Simulation summary

| crystal | case | theory | remark | result |
|---|---|---|---|---|
| unpassivated silicon (100) in the p(2×2) tilted-dimer structure | O atom (in C5O5W; bonded to C, and to Si of the surface) of reacted W(CO)6 (split into C5O5W (on Si) and CO (on Si)), θ = 0.85 nm⁻² | r²SCAN+rVV10 | other products may be lower | oxygen–carbon bond length 1.20 angstrom; oxygen–silicon bond distance to the surface 1.90 angstrom; z − z(top heavy atom of the adsorbate-free surface) 1.2 angstrom |
| bare α-Al2O3(0001) | O atom (bonded to C and Si; one of 3 alike) of intact adsorbed Si(OEt)4, coverage 0.73 per nm² | r²SCAN+rVV10 | - | oxygen–carbon bond length 1.44 angstrom; oxygen–silicon bond length 1.61 angstrom; z − z(top heavy atom of the adsorbate-free surface) 3.0 angstrom |
| Ru(0001), with a quarter layer of O in hcp hollows (2×2) | O atom (in CO; bonded to C) of reacted W(CO)6 (split into C5O5W (on Ru) and CO (on Ru)), coverage 0.99 per nm² | r²SCAN+rVV10 | other products may be lower | oxygen–carbon bond length 1.15 angstrom; z − z(top heavy atom of the adsorbate-free surface) 1.8 angstrom |
| bare Ir(111) | O atom (in CHO; bonded to C, and to Ir of the surface) of reacted HCHO (split into CHO (on Ir) and H (on Ir)), coverage 0.98 per nm² | r²SCAN+rVV10 | other products may be lower | oxygen–carbon bond length 1.25 angstrom; oxygen–iridium bond distance to the surface 2.14 angstrom; z − z(top heavy atom of the adsorbate-free surface) 2.1 angstrom |